Calculated properties

Nd3InC [Pm-3m]
functional: r²SCAN
density: 6.87 g/cm³
energy above competing phases: -36 meV/atom
states at Fermi level: 0.31 per eV per atom